Simulation summary

clean Ru(0001), band of the Al-C stretch of CH3 bonded to Al (one mode per cell) at the reacting site before the step AlMe2* → AlMe* + Me* (earlier: AlMe3 monomer dissociates at its bond to Me), A_cell = 1.0 nm² / r2SCAN+rVV10 (remark: such values missed their lab check in r2SCAN+rVV10; one Me had left the Al atom beforehand, which the equation doesn't show; other bonds also changed, which the equation doesn't show) / harmonic wavenumber: 659 cm-1 / harmonic wavenumber with D in place of H: 615 cm-1
amorphous Ga-Zn oxide (Ga:Zn = 5:1), Zn atom (bonded to 5 O; 2.60 Å from the defect) at interstitial H (charge -1; as a hydroxyl; nearest metals Ga at 2.4 Å, Ga at 2.5 Å, Ga at 2.5 Å, Ga at 2.6 Å and Zn at 2.6 Å) / r²SCAN (remark: not checked against measurements; a learned potential made the glass; metals trap two of the electrons; includes a lasting rearrangement of the glass; without the cell's charged background, about 0.2 eV higher per unit of positive charge; with the core hole its sign may differ) / initial-state Zn 1s binding-energy shift (relative to its element's mean in the defect-free film): 0.36 eV / initial-state Zn 1s binding-energy shift (relative to the same atom without the defect): 0.43 eV
amorphous In-Ga-Zn oxide (In:Ga:Zn = 2:1:3), In atom (with a share of the trapped electrons; neighbours O at 2.13, 2.36, 2.37 and 2.41 Å; nearest metal Zn at 3.17 Å; 2.02 Å from the defect) at an O vacancy (charge 0; the missing O was bonded to 2 In and 1 Zn; nearest metals In at 2.0 Å, Zn at 2.3 Å, In at 2.6 Å, Zn at 2.6 Å and In at 3.0 Å) / r2SCAN ΔSCF (remark: not checked against measurements; a learned potential made the glass; it may ionize in a larger cell) / core-level In 3d binding-energy shift (relative to its element's mean in the defect-free film): -0.71 eV
aqueous-phase [Hf(H2P2O7)(OH)2(H2O)4], capped trigonal prismatic, singlet, ligand bound by 1 phosphoryl O, protonated at phosphoryl O ×2; ligand, in any protonation state: pyrophosphate / ωB97M-V/SMD//B3LYP-D4 with no outer waters / intrinsic atomic orbital charge on Hf: 1.75 e / intrinsic atomic orbital charge on the H2P2O7 ligand: -1.38 e / mean intrinsic atomic orbital charge per water ligand: 0.15 e / mean intrinsic atomic orbital charge per hydroxide ligand: -0.48 e / intrinsic atomic orbital charge on the most positive H: 0.441 e
silicon-doped Zn2SnO4 (P4122) with Si substituting on 3.12% of Zn sites (7.7×10²⁰ cm⁻³), periodic neutral impurity centers of point group 2, first coordination shell of 4 O, pristine r2SCAN lattice vectors, non-SOC calculation / TASK on r2SCAN geometries (remark: not checked against measurements; another form is close in energy, and other methods may prefer it) / Fermi level above the conduction band edge (undoped host with as many electrons in jellium): 1.300 eV
N3≡Ga• + NH2 near the polar-face Si3N4/Al0.25Ga0.75N interface, depth 0.6 Å in Al0.25Ga0.75N from interface 1 between metal-polar (0001) Al0.25Ga0.75N and Si3N4 / HSE06 (remark: one site in one model; the passivant also bonds to other atoms; its depth differs with its charge) / net spin moment (charge state +2): 0.00 μB
bond-breaking step N2H4* → NH2NH* + hydrogen adatom on molybdenum (321) with a preadsorbed CO density of 9.0 nm⁻², lateral cell area: 1.11 nm² / harmonic transition-state theory on rev-vdW-DF2 (remark: this method missed its lab check on clean surfaces' barriers; the layer rearranges into a lower form than its reference; the layer has a lower arrangement that the search missed; counts from the reactant's rearranged layer; the search may have missed a lower arrangement of the layer) / log10 of the forward rate constant in s⁻¹ (200 °C): 2.1 / log10 of the forward rate constant in s⁻¹ (300 °C): 4.1 / log10 of the forward rate constant in s⁻¹ (400 °C): 5.4
monoclinic HfO2 in P21/c, Zr on the Hf site paired with the N interstitial, charge +2, spin 1/2, about C1 symmetry, nucleus: Zr with 7 O at 2.07 to 2.29 Å and 1 N at 2.40 Å, part of the defect, 2.4 Å from the atom with the most spin / HSE06 (remark: the isotropic part lacks core polarization) / axial ⁹¹Zr hyperfine coupling b (A∥ = a + 2b): 0.56 MHz
[Ge(H2PO4)2(OH)3(H2O)]− in water, octahedral, singlet, ligand bound by 2 phosphoryl O, protonated at phosphoryl O ×4; ligand, in any protonation state: phosphate / B3LYP-D4/C-PCM with 12 explicit outer waters / mean bond length from Ge to the ligand's phosphoryl O: 1.926 Å / mean bond length from Ge to hydroxide: 1.867 Å / mean bond length from Ge to water: 2.029 Å / number of hydrogen bonds donated to the outer waters: 6 / number of hydrogen bonds accepted from the outer waters: 8
amorphous In-Zn oxide (In:Zn = 1:2), O atom (bonded to 2 In and 2 Zn; 3.84 Å from the defect) at interstitial H (charge -1; as a hydroxyl; nearest metals Zn at 2.3 Å, Zn at 2.4 Å, In at 2.8 Å, Zn at 3.0 Å and In at 3.0 Å) / r²SCAN (remark: such values missed their lab check; a learned potential made the glass; it may ionize in a larger cell; metals trap two of the electrons, and in HSE06 such forms are almost never as stable as charge +1; the sign means little, as η is near 1) / quadrupole coupling C_Q of ¹⁷O: 2.11 MHz / field-gradient asymmetry η: 0.94
O-doped cubic BN (F-43m) with 6.25% of the N sites substituted (5.3×10²¹ cm⁻³), periodic dopants in the neutral charge state, lattice vectors of the r2SCAN-relaxed undoped host, spin-orbit effects omitted / TASK on r2SCAN geometries (remark: the same calculation in HSE06 missed its lab check) / calculated change in the band gap on doping (between the host-like band edges): 0.026 eV
free-standing single-layer graphene, one impact of a neutral 15 eV Ar atom, incident along the normal, aimed at a point 0.1 Å from the highest C atom, on a line that passes 0.10 Å from C at the top and 1.36 Å from C at the top, slab at 0 K, at the moment of the greatest force on the projectile / PBEsol on r2SCAN geometries (remark: not checked against measurements; one trajectory, not a mean) / potential energy (relative to the slab at rest and the projectile far away): 7.78 eV
H3O⁺-assisted cleavage of the Si–N bond by HF in water for the SiF3-N(CH3)SiH3 cluster model of SiCN, 3 additional explicit water molecules, 1 M preassociated etchant, alternative associative pathway, not the lowest path found / r2SCAN-D4/SMD//B3LYP-D4 (remark: this method missed its lab check; rough, as a constrained structure stands in for a saddle; ωB97M-V's Si-N barriers are far below those from measured etch rates) / Gibbs energy barrier at 25 °C (largest rise from the reactants or any minimum reached first): 53.5 kJ/mol
tetragonal (P4mm) PbTiO3(001) sandwiched between short-circuited Cr(001) electrodes, 16 cation planes thick, ending in TiO2 below and PbO above, bcc Cr strained to fit the film, abrupt single-domain model, polarized toward the top interface / spin-polarized r2SCAN+rVV10 on geometries relaxed without spin (remark: the same calculation in HSE06 missed its lab check; carriers spilled into the film in r2SCAN+rVV10, so barriers and fields reflect a pinned band edge, not the interface) / electron barrier (interface that the polarization points away from): 0.39 eV / electron barrier (interface that the polarization points toward): -0.16 eV / hole barrier (interface that the polarization points away from): 1.64 eV / hole barrier (interface that the polarization points toward): 2.19 eV
product complex for the gas-phase ligand-exchange reaction Nb(CH3)2Cl3 + Al(CH3)3 → Nb(CH3)3Cl2 + Al(CH3)2Cl, 2S+1 = 1 / ωB97X-D3(BJ) / entropy at 298 K and 1 bar relative to the separated reactants: -192.0 J/(mol K) / Cl-Al distance (additional bond between the two reactants): 2.30 Å / Cl-Al Mayer bond order (additional bond between the two reactants): 0.58 / total Hirshfeld charge on the first reactant's atoms: 0.09 e
reaction SiH3CH3* → SiH2CH3* + H* on Si-terminated MnP-type RhSi(011) (axes b < a < c) precovered with 4.4 PF3 per nm², lateral cell area: 1.58 nm² / harmonic transition-state theory on RPBE//rev-vdW-DF2 / log10 of the backward rate constant in s⁻¹ (300 °C, per site at unit coverages): 10.6
amorphous gallium zinc oxide with an atomic Ga:Zn ratio of 1:1, Ga atom (bonded to 4 O; 2.83 Å from the defect) at interstitial H (charge -1; as H on metal; nearest metals Zn at 1.6 Å, Zn at 2.2 Å, Zn at 2.4 Å, Zn at 2.8 Å and Ga at 2.8 Å) / HSE06 on r2SCAN geometries (remark: such values missed their lab check; a learned potential made the glass; usually not the lowest form at this charge; includes a lasting rearrangement of the glass) / quadrupole coupling C_Q of ⁷¹Ga: 19.4 MHz
the reaction 1/2 [Cu(Me-amd)]2(g) + 5/2 H2O2(g) → Cu(s) + CH3NC(CH3)NCO(g) + 4 H2O(g), Me-amd: N,N'-dimethylacetamidinate / RPBE//rev-vdW-DF2 (remark: this method missed its lab check, putting depositions too far uphill) / electronic reaction energy: -7.54 eV / reaction free energy with each gas at 1 bar (200 °C): -9.15 eV / reaction free energy with each gas at 1 bar (300 °C): -9.46 eV / reaction free energy with each gas at 1 bar (400 °C): -9.76 eV
bimolecular gas-phase exchange W(CH3)3Br2 + Al(CH3)3 → W(CH3)4Br + Al(CH3)2Br / transition-state theory with Eckart tunneling on ωB97M-V//ωB97X-D3(BJ) (remark: not checked against measurements; overstated, as the saddle lies below the reactants; strong spin-orbit coupling is left out) / log10 of the rate constant in cm³ molecule⁻¹ s⁻¹ (100 °C, high-pressure limit): -14.5 / log10 of the rate constant in cm³ molecule⁻¹ s⁻¹ (200 °C, high-pressure limit): -14.6 / log10 of the rate constant in cm³ molecule⁻¹ s⁻¹ (300 °C, high-pressure limit): -14.7 / log10 of the rate constant in cm³ molecule⁻¹ s⁻¹ (400 °C, high-pressure limit): -14.6
interstitial In in amorphous HfO2, EF = Eg/2 above the VBM / r2SCAN+rVV10 on r2SCAN geometries (remark: not checked against measurements; a learned potential made the glass) / most stable charge state: 3 e
amorphous indium gallium oxide with an atomic In:Ga ratio of 1:2, O atom (neighbours Ga at 1.82 Å (which has 4 O), Ga at 1.94 Å (5 O), Ga at 1.96 Å (5 O); 2.17 Å from the defect) at an O vacancy (charge +2; the missing O was bonded to 2 In and 1 Ga; nearest metals Ga at 2.1 Å, In at 2.2 Å, In at 2.4 Å, Ga at 2.9 Å and Ga at 3.4 Å) / LAK ΔSCF on r2SCAN geometries (remark: not checked against measurements; a learned potential made the glass; without the cell's charged background, about 0.2 eV higher per unit of positive charge) / core-level O 1s binding-energy shift (relative to its element's mean in the defect-free film): 0.30 eV
Sb-doped CdTe (F-43m, 9.0×10²⁰ cm⁻³, 6.25% of Te sites substituted), periodic dopant array, charge state q = 0, cell fixed to the undoped r2SCAN+rVV10 lattice, no SOC / r²SCAN (remark: the same calculation in HSE06 missed its lab check) / calculated change in the band gap on doping (between the host-like band edges): -0.110 eV
atomic F on the Si-terminated PtSi(011) surface, axes b < a < c, the most weakly bound atom of an adsorbed layer of 10.1 F atoms/nm² (8 per cell), with the others left on the surface, most stable site / rev-vdW-DF2 (remark: the layer reconstructs the surface, and other reconstructions may be lower; metastable, as a structure with a displaced host atom lies lower) / vibrational frequency of F in the fixed host (lowest of three modes): 105 cm⁻¹ / vibrational frequency of F in the fixed host (middle of three modes): 160 cm⁻¹ / vibrational frequency of F in the fixed host (highest of three modes): 653 cm⁻¹
wurtzite Al0.86B0.14N(0001) film sandwiched between Ti-terminated TiN(111) electrodes under short-circuit conditions, rock-salt TiN contacts strained to fit a film 8 cation layers thick, ordered alloy with the less common cation in zigzag chains, single polarization domain / r2SCAN+rVV10 (remark: not checked against measurements) / lower principal strain of the electrode to fit the film (positive if tensile): 1.4 % / higher principal strain of the electrode to fit the film (positive if tensile): 1.7 %
antiferrodistortive SrTiO3, Pd on the Ti site, M_tot = 1 μ_B at q = -1, M_tot = 2 μ_B at q = -2 / HISS (remark: the carrier changes its orbital on the way; depends on the cell's size; may include a distortion of the host itself; such barriers missed their lab check, and real ones can be far lower) / classical capture barrier from the configuration-coordinate curves (electron capture at charge -1): 0.00 eV / Marcus capture barrier (electron capture at charge -1): 0.00 eV / Marcus capture barrier (hole capture at charge -2): 0.26 eV
wurtzite AlN in P63mc, Pt on Al's site, charge +2, spin 1/2, about Cs symmetry, nucleus: N with 3 Al at 1.90 to 1.95 Å and 1 Pt at 1.97 Å, 1.97 Å from the atom with the most spin, mean of 2 alike / HSE06 / isotropic ¹⁴N hyperfine coupling a: 11.1 MHz / axial ¹⁴N hyperfine coupling b (A∥ = a + 2b): 10.9 MHz / quadrupole coupling eQVzz/h of ¹⁴N: 3.54 MHz / field-gradient asymmetry η: 0.45 / net spin on the atom (in its Voronoi cell): 0.196 electrons / net s spin on the atom (in its PAW sphere): 0.006 electrons
Ge vacancy near the pseudomorphic Si0.5Ge0.5/Si(001) interface, interface 1, 2.1 Å into Si0.5Ge0.5, 4×Si coordination / HSE06 (remark: one site in one model) / net spin moment (charge state -2): 0.00 μB / shortest distance across the vacancy, Si-Si (charge state -2): 2.52 Å
hydroxylated alpha-phase Al2O3 (0001) with 15.3 × 10¹⁴ bridging OH groups per cm², surface O atom (bonded to H and 2 Al, and to Al of the adsorbate; 0.1 Å above the adsorbate-free surface's top heavy atom) beside the adsorbed product of the step O-AlMe(OiPr)* + H2O → O-Al(OH)(OiPr)* + CH4 (earlier: AlMe2(OiPr) monomer binds at O-H and loses Me as CH4), adsorption density 0.73 nm⁻² / HSE06 ΔSCF on r2SCAN+rVV10 geometries (remark: its lab check passed, but had no case like this; the product may have lower forms) / core-level O 1s binding energy (from the vacuum level of the adsorbate-free surface, calibrated to one measured line): 536.75 eV / core-level O 1s binding-energy shift (relative to the substrate's own line): 2.60 eV
4H-SiC in P63mc, B on the C site paired with a vacant C site, both defects at cubic (k) sites of the C sublattice, net magnetic moment 1 μB when the charge is 0 and 0 μB when it is -1 / HSE06 + one-dimensional multiphonon theory (remark: such values missed their lab check badly, and real capture can be far faster) / direct multiphonon capture cross-section at 300 K (electron capture at charge 0): 2.7e-17 cm² / direct multiphonon capture cross-section at 150 K (electron capture at charge 0): 2.3e-17 cm² / direct multiphonon capture cross-section at 450 K (electron capture at charge 0): 3.3e-17 cm² / direct multiphonon capture coefficient at 300 K (electron capture at charge 0): 5.3e-10 cm³/s / activation energy of the capture cross-section near 300 K (electron capture at charge 0): 0.01 eV
gas-to-solid reaction forming one ZrSi2(s) from ZrCl4(g) and 4 SiH3N(CH3)2(g), with 4 CH3NCH2(g), 2 SiCl2(g) and 8 H2(g) as by-products / RPBE//rev-vdW-DF2 (remark: this method missed its lab check, putting depositions too far uphill) / electronic reaction energy: 8.19 eV / reaction free energy with each gas at 1 bar (200 °C): 1.77 eV / reaction free energy with each gas at 1 bar (300 °C): 0.65 eV / reaction free energy with each gas at 1 bar (400 °C): -0.49 eV
a single Pd adatom on bare wurtzite ZnO(10-10) / transition-state theory on rev-vdW-DF2 with r2SCAN+rVV10's prefactor (remark: the same calculation in r2SCAN+rVV10 missed its lab check on barriers) / rate per path of hopping in the second easiest direction (25 °C): 260 s⁻¹ / rate per path of hopping in the second easiest direction (100 °C): 24000 s⁻¹ / rate per path of hopping in the second easiest direction (250 °C): 4.2e+06 s⁻¹ / rate per path of hopping in the second easiest direction (400 °C): 7.3e+07 s⁻¹
wurtzite GaN in P63mc, Sn on Ga's site next to interstitial N, charge 0, C1 but nearly Cs symmetry, local vibrational mode: the 3rd highest of 4, in a phonon gap / r²SCAN / share of the mode's kinetic energy (on the defect's N): 0.35 / share of the mode's kinetic energy (on an N 1.57 Å from the defect's N): 0.35 / share of the mode's kinetic energy (on a Ga 1.83 Å from the defect's N): 0.05 / angle of the motion from the c axis (for the defect's N): 54 degrees